First-principles data

| Crystal | System | Theory | Remark | Intrinsic coercive field from the path's steepest slope (forward) [MV/cm] | Intrinsic coercive field from the path's steepest slope (backward) [MV/cm] |
|---|---|---|---|---|---|
| polar Pca2₁ Hf0.5Zr0.5O2 containing Ba on 3.12% of cation sites together with compensating O-site vacancies on 1.56% of O sites | (111) thin film, in-plane biaxial strain 0%, one Zr16Hf15BaO63 quasirandom supercell, homogeneous ferroelectric switching with the path passing through the tetragonal polymorph | DFT (LDA) | the same calculation in r2SCAN+rVV10 missed its lab check; real films switch at far lower fields | 11.7 | 5.0 |
| polar orthorhombic (Pca21) ZrO2 with Al on 6.25% of the cation sites and W on 3.12% of the cation sites | zero stress, single Zr29Al2WO64 SQS cell, homogeneous polarization switching with polar and spacer layers interchanged | r2SCAN+rVV10 | this method missed its lab check; real films switch at far lower fields | 4.8 | 4.4 |